First-principles data

PtNi (10$\bar{1}$0) in P6$_{3}$/mmc, no. 194 was studied in r2SCAN, where its E$_{surf}$ equals 1.67 J/m^2.
Al$_{10}$Pd$_{39}$IrLa$_{6}$Ca$_{4}$ (301) in Pmm2, no. 25 was studied in r2SCAN, where its E$_{surf}$ equals 1.50 J/m^2.